C₂H₅ on the mixed cobalt/silicon-terminated CoSi₂ (110) surface by rev-vdW-DF2 (remark: this method missed its lab check) => E_form using CH₄ gas and H₂ gas as references 0.78 eV
gaseous PtF6, 10 Pa in 100 Pa of N2 by unimolecular rate theory on ωB97M-V//PBE0-D3(BJ) (remark: this method missed its lab check on main-group rates; spin-orbit coupling is treated only roughly) => common logarithm of the upper bound to the total one-step unimolecular thermal decomposition rate in s⁻¹ at 100 °C -7.7, common logarithm of the upper bound to the total one-step unimolecular thermal decomposition rate in s⁻¹ at 200 °C -3.0, common logarithm of the upper bound to the total one-step unimolecular thermal decomposition rate in s⁻¹ at 300 °C -0.1, common logarithm of the upper bound to the total one-step unimolecular thermal decomposition rate in s⁻¹ at 400 °C 1.7, lower-limit temperature for total one-step unimolecular decomposition at 0.01 s⁻¹ 230 °C
anatase TiO₂:Be,H (1 Be replacing Ti, 2 interstitial H, 16-formula-unit cell), lowest-energy config. found, stress σ = 0 by r2SCAN+rVV10 (remark: this method missed its lab check; the rutile cell is partly reconstructed; the rutile cell can't hold a distortion that may lower it; these methods wrongly put other TiO2 phases below rutile) => relative phase energy E − E(rutile) 28.5 meV per formula unit
rhombohedral GaInZnO₄ (space group R3m), Al_In center, ordered structure, neutral charge state, defect concentration 1×10²⁰ cm⁻³ by PBEsol (partly with r2SCAN force constants) + T-matrix and Boltzmann transport (remark: the same calculation in r2SCAN missed its lab check; the real, disordered material conducts heat much less well) => mean defect-induced phonon scattering rate at 0.5 THz 0.014 ns⁻¹, mean defect-induced phonon scattering rate at 1 THz 0.21 ns⁻¹, mean defect-induced phonon scattering rate at 1.5 THz 1.1 ns⁻¹, mean defect-induced phonon scattering rate at 2 THz 2.3 ns⁻¹, mean defect-induced phonon scattering rate at 3 THz 15 ns⁻¹, mean defect-induced phonon scattering rate at 4 THz 42 ns⁻¹
the transition state of the gas-phase reaction CH3CH2OH + SiF(OSiH3)3 → HF + Si(OSiH3)3(OCH2CH3), singlet path; second reactant: a molecular model of a fluoride; surface modeled: silica by ωB97X-D3(BJ) => Si-O distance (forming bond) 1.77 Å, MBO of the forming Si–O bond 0.81
amorphous In-Ga-Zn oxide (In:Ga:Zn = 1:3:2), O atom (bonded to 3 Ga and 1 Zn at 1.88 to 2.18 Å), defect-free, quenched sample 7 by r2SCAN with semicore states (remark: such values missed their lab check; a learned potential made the glass) => ¹⁷O QCC (C_Q) -1.92 MHz
zinc blende InP (space group F-43m), V_In center, charge -2, spin 1/2, about C3v symmetry, nucleus: P with 3 In at 2.51 to 2.53 Å, 4.0 Å from the atom with the most spin, mean of 3 alike by PBEsol on HSE06 geometries => spin density integrated over the atom's Voronoi cell 0.029 electrons
SiBr adsorbed on Si-terminated C49-TiSi2(021) (axes a < c < b) by r2SCAN+rVV10//rev-vdW-DF2 (remark: the same calculation in rev-vdW-DF2 missed its lab check) => formation energy taking SiH₄(g), HBr(g) and H₂(g) as reference states -1.63 eV
clean TiN(100), reaction MoF6 → MoF6* (between the inhibitors) at a full inhibitor layer of butanal (bound by butanal → C4H7O* + ½ H2; 5.6 per nm²), 1.78 nm² surface unit cell by optB88-vdW//r2SCAN+rVV10 (remark: not checked against measurements) => ΔEr for forming the adsorbed products from the non-interacting reactants -2.90 eV
surface reaction CO(ad) → C(ad) + O(ad) on Mo(110) with coadsorbed carbon at 8.9 atoms/nm², 1.12 nm² surface supercell by RPBE//rev-vdW-DF2 (remark: the layer has a lower arrangement that the search missed; the surface itself rearranges; the layer rearranges into a higher form than its reference, and a lower one may exist; may include a further rebuilding of the surface) => transition-state destabilization relative to the clean surface, both energies referenced to the gas (positive = less stable) -0.48 eV
gaseous LaF3, name: lanthanum trifluoride by B2GP-PLYP-D3(BJ)//ωB97X-D3(BJ) (remark: not checked against measurements) => vertical EA 0.76 eV, electron affinity E(optimized neutral) − E(optimized anion) 0.85 eV, anion VDE 1.04 eV
scission of surface-bound Ni(CH₂CHCH₂)₂ into surface-bound Ni(CH₂CHCH₂) and CH₂CHCH₂ on Ni(111) by RPBE//rev-vdW-DF2 (remark: close to its periodic image, so may depend on the cell's size; it probably has a faster way to split; DFT didn't follow the whole path) => energy barrier for the surface reaction from the adsorbed initial state 0.33 eV, energy of the activated complex relative to the reactant in the gas phase 0.30 eV